DFT results

Task: estimate the r²SCAN+rVV10 result for adsorption system of N₂H₄ on hydroxylated In₂O₃(111) (bixbyite), 3.4 bridging OH nm^-2 (coverage 0.56 per nm², intact).
Answer: substrate deformation energy E_def,sub 0.34 eV, adsorbate strain energy (distortion/interaction analysis) 0.12 eV, interaction energy (E_int) of the distorted fragments, adsorbate and surface -1.92 eV, non-local dispersion part of the adsorption energy -0.26 eV, ZPE change on adsorption 0.09 eV and top harmonic vibrational wavenumber of the adsorbate 3528 cm-1

Q: What does GGA-PBEsol give for the band of the symmetric N-H stretch of NH2 bonded to Si (2 modes per cell) at the reacting site after the step N-H* + HfCl4 → N-HfCl3* + HCl on α-cristobalite SiO₂(101) surface with 4.9 NH₂/nm² (1.6 nm² cell) (remark: not checked against measurements; one of several forms of this termination; the product may have lower forms; rough, from few k-points)?
A: The infrared band strength per cell, summed over the two in-plane axes is 52 km/mol.

Task: estimate the optB88-vdW//rev-vdW-DF2 result for the decomposition of surface-bound RhH(PF₃)₄ to surface-bound Rh(PF₃)₄ and H on Rh(111) with 7.6 coadsorbed O atoms per nm² (1.57 nm² cell) (remark: the same calculation in rev-vdW-DF2 missed its lab check on clean surfaces' barriers; an adsorbed state may be short-lived; it may split as it lands; the layer has a lower arrangement that the search missed; the search may have missed a lower arrangement of the layer).
Answer: forward barrier Ea,fwd, referenced to the adsorbed reactant 0.90 eV

Q: What does PBEsol ΔSCF on r²SCAN+rVV10 geometries give for a surface Hf atom (bonded to 6 O, and to F of the adsorbate; 1.0 Å below the adsorbate-free surface's top heavy atom) beside reacted HF (split into F (on Hf) and H (on O)) on (001)-oriented monoclinic HfO₂ after surface hydroxylation (7.6 × 10¹⁴ OH/cm² in bridging sites) (coverage 0.95 per nm²) (remark: its lab check passed, but had no case like this; its calibration, in a metal, may not carry over; other products may be lower; less sure for a transition metal in a compound)?
A: The Hf 4f7/2 core-level binding energy (CLBE, from the surface's pre-adsorption vacuum level, aligned to one measured peak) is 21.41 eV.

Task: estimate the r²SCAN+rVV10 result for a Cl atom (bonded to Si) of intact adsorbed SiCl4 on bare cubic TaN(100), distorted (coverage 0.65 per nm²) (remark: the thin slab distorts; the surface is metastable, as it has a lower form; partly dissociated, with a bond stretched by over 18%; at best metastable, as a reacted form is lower).
Answer: bond length d(Cl-Si) 2.07 Å and vertical distance above the highest heavy atom of the adsorbate-free surface 3.9 Å

Task: estimate the LAK on r²SCAN geometries result for an O atom (bonded to 1 In and 2 Ga; 2.23 Å from the defect) at interstitial H (charge +1; as a hydroxyl; nearest metals Ga at 2.5 Å, In at 2.9 Å, In at 2.9 Å, Ga at 3.0 Å and Ga at 3.2 Å) in amorphous indium gallium oxide with an atomic In:Ga ratio of 1:2 (remark: such values missed their lab check; a learned potential made the glass; the structure isn't a minimum in HSE06).
Answer: NQCC C_Q for ¹⁷O 4.77 MHz

Task: estimate the HISS result for interstitial hydrogen near the interface between Si₂N₂O and Si(001) (0.1 Å into the amorphous Si2N2O from interface 2, bonded to 1 N at charge +1, bonded to 1 Si at charge -1) (remark: one site in one model; its depth differs with its charge; the same calculation in HSE06 missed its lab check).
Answer: +1/-1 trap level above the silicon valence band edge 1.24 eV

Task: estimate the r²SCAN molecular dynamics result for the recoil ejection of W from the surface of initially bare W(110), then modified (added Cl: 4.7 per nm²) (kick along the outward normal to the W atom, which has 10 W-W and 2 W-Cl bonds to the surface and lies 1.83 Å below the highest atom, 0.85 nm² cell at 0 K) (remark: this method missed its lab check on differences between elements' cohesive energies; the free atom's calculated spin isn't the real one's; it probably has to squeeze past another atom).
Answer: recoil energy threshold 13.0 eV and recoil threshold energy normalised by the frozen-atom removal energy 1.39